Computed values

the gas-phase reaction NbF5(OMe2) → NbF5 + Me2O was studied in PBE0-D3(BJ), where its d(Nb-O) to the leaving ligand in the reactant equals 2.263 Å, its total WMBO to the leaving ligand equals 0.28, its relaxed bond stiffness (inverse compliance) of the bond being cleaved equals 90 N/m, its total Bader charge of the departing ligand in the reactant complex equals 0.10 e and its De to unrelaxed fragments equals 131 kJ/mol.

Within PBE0-D3(BJ), the gas-phase reaction NbF4(OiPr) → NbF4 + OiPr is found to have a d(Nb-O) to the leaving ligand in the reactant of 1.802 Å, a total WMBO to the leaving ligand of 1.19, a relaxed bond stiffness (inverse compliance) of the bond being cleaved of 509 N/m, a total Bader charge of the departing ligand in the reactant complex of -0.43 e and a De to unrelaxed fragments of 493 kJ/mol.

Within PBE0-D3(BJ), the gas-phase reaction NbCl4(OEt) → NbCl4 + OEt is found to have a d(Nb-O) to the leaving ligand in the reactant of 1.831 Å, a total WMBO to the leaving ligand of 1.16, a relaxed bond stiffness (inverse compliance) of the bond being cleaved of 444 N/m, a total Bader charge of the departing ligand in the reactant complex of -0.41 e and a De to unrelaxed fragments of 403 kJ/mol.